With r²SCAN+rVV10, we obtain for the etch step F(g) → F (on the site's own Si), with none of the surface's bonds parted (the first reaction of F• near the Si-Si back bond of (*Si)3SiF) on Si(111) with one F on each top Si atom (1.15 nm² cell) (remark: not checked against measurements; its electronic state is in doubt) a reaction energy (from the separated reactants to the product) of -3.56 eV.

With transition-state theory on HSE06-D3(BJ)//r²SCAN+rVV10, we obtain for tricarbonyl(trimethylenemethane)ruthenium adsorbed on a full inhibitor layer of 1,3-dimethylimidazol-2-ylidene (bound by IMe + H* → C5H9N2*; 0.7 per nm²) on amorphous SiO2 with 4.1 OH per nm² (1.45 nm² cell) (remark: not checked against measurements; one patch of a glass that a learned potential made; the slab has a lower form; with estimated vibrations) a Arrhenius activation energy of molecular desorption (250 °C) of 0.62 eV, a log10 of the rate constant of molecular desorption in s⁻¹ (150 °C) of 10.2, a log10 of the rate constant of molecular desorption in s⁻¹ (250 °C) of 11.6 and a log10 of the rate constant of molecular desorption in s⁻¹ (350 °C) of 12.5.

With harmonic transition-state theory on optB88-vdW//rev-vdW-DF2, we obtain for the reaction Al(acac)(CH3)2* → Al(CH3)2* + acac* on Ru(0001) (acac: acetylacetonate) (remark: the same calculation in rev-vdW-DF2 missed its lab check on barriers; a pose with a barely broken bond is lower; only an estimate, as no saddle converged; further bonds break past the saddle) a log10 of the forward rate constant in s⁻¹ (200 °C) of 2.6, a log10 of the forward rate constant in s⁻¹ (300 °C) of 4.7 and a log10 of the forward rate constant in s⁻¹ (400 °C) of 6.2.

Calculations on the gas-phase reaction La(iPrCp)3 → La(iPrCp)2 + iPrCp with a collision-limit estimate on PBE0-D3(BJ) (remark: not checked against measurements) yield a log10 of an upper bound on the high-pressure rate constant in s⁻¹ (200 °C) of -23.5, a log10 of an upper bound on the high-pressure rate constant in s⁻¹ (300 °C) of -15.6 and a log10 of an upper bound on the high-pressure rate constant in s⁻¹ (400 °C) of -10.1.

Calculations on the reaction Hf(NH2)* + 3 F* → Hf vacancy + HfF3(NH2)(g) at a top Hf atom (originally bonded to already come out onto the surface, 6.3 Å from its site, and has 6 F) on fluorinated monoclinic HfO2(-111), with 18.3 F per nm² (in a rebuilt form of the surface, 1.31 nm² cell) with r²SCAN+rVV10 (remark: not checked against measurements; the surface has many rebuilt forms, and lower ones may exist; the surface is metastable, as it has a lower form) yield a desorption energy of the etch product of 3.14 eV.

Calculations on gaseous TiF2⁻ (doublet, anion of: titanium difluoride) with ωB97X-D3(BJ) yield a harmonic wavenumber (mode 3 of 4 in ascending order) of 529 cm-1 and a harmonic wavenumber (mode 4 of 4 in ascending order) of 650 cm-1.

Calculations on the reaction [CrO3(OH)]⁻ + Cl⁻ + H⁺ ⇌ [CrO3Cl]⁻ + H2O in aqueous solution with r²SCAN-D4/SMD//B3LYP-D4 with 12 explicit outer waters (remark: not checked against measurements, and ωB97M-V/SMD's mean absolute error on binding constants is 1.8 log units) yield a log10 of the equilibrium constant at 25 °C of -5.1.

With optB88-vdW//rev-vdW-DF2, we obtain for the dissociation of adsorbed SiCl2N(CH3)2 into adsorbed SiClN(CH3)2 and adsorbed Cl on the Si-terminated (021) surface of C49-TiSi2 (indexed with a < c < b) (remark: not checked against measurements) a reaction energy (each species adsorbed separately) of -0.58 eV.